Ge dangling bond (backed by two Si and one Ge) with N in place of the Ge near the interface of SiO2 on relaxed Si0.25Ge0.75(001), 0.9 Å from interface 1 on the Si0.25Ge0.75 side | HISS (remark: one site in one model; shallow levels aren't counted) | lowest-energy charge state with the Fermi level at the Si0.25Ge0.75 valence band edge 0.00 e | most stable defect charge when the Fermi energy is at the bottom of the Si0.25Ge0.75 conduction band -2 e